At the DFT (r2SCAN) level, AlSi3C3N (010) in Pm, no. 6 (remark: may be polar) shows a surface energy of 2.98 J/m².
According to DFT (r2SCAN), Sc3SiS2 (105) in Immm, no. 71 has a workfunction of 3.24 eV.
According to DFT (r2SCAN), La3CS2 in C2/m, no. 12 has an incompressibility of 87 GPa.
According to DFT (r2SCAN), La2OS2 in P2_1/c, no. 14 has an enthalpy of formation of -3.00 eV per atom.
According to r2SCAN+rVV10, Li2ZnSnSe4 in Pc, no. 7 has a theoretical density of 4.37 g/cm³, an energy relative to the most stable decomposition products of -15 meV per atom and a cohesion energy of 3.33 eV per atom. Experiment gives it a density of 4.362 g/cm³ (monoclinic, calculated from X-ray cell).
According to r2SCAN with the coupling to phonons, Sc5AsSe4 in I4/m, no. 87 has a linear specific heat coefficient at the r2SCAN level of 21.23 mJ/(mol K²).
According to DFT (r2SCAN), ThCu6Al6 in Immm has a ratio of the second-largest to the largest principal plasma energy of 0.84, an integrated solar absorptance A_sol of an optically flat surface of 36 %, a visible light transmittance of a film 10 nm thick of 16 %, a localised surface plasmon Q factor (−ε_1/ε_2) for 633 nm light of 0.09, a reflectance (633 nm) of 62 % and a ΔR between polarizations at 633 nm of 5 points.
At the DFT (r2SCAN) level, the (101) surface of MgZn2N2 in Ibca shows a surface energy of 1.31 J/m².
According to DD-RSH-CAM with spin-orbit coupling, Ag2ZnSiO4 in Pc, no. 7 has a computed energy band gap of 3.62 eV.
At the r2SCAN+rVV10 level, the (171) surface of Zr2CuGe4 in Cmcm shows a surface energy of 1.69 J/m².
At the an optimally tuned hybrid (PBE-based, with a spin-orbit correction) level, CuAl3As2Se2 in P-4m2, no. 115 shows a computed E_g^dir − E_g (optimally tuned hybrid) of 0.00 eV.
According to G0W0 from r2SCAN (with r2SCAN's spin-orbit coupling added), Ga2AlN3 in Cmc2_1, no. 36 has a computed smallest direct gap from G0W0 with spin-orbit coupling of 4.39 eV and a computed offset of the smallest direct gap above the band gap in G0W0 with SOC of 0.00 eV.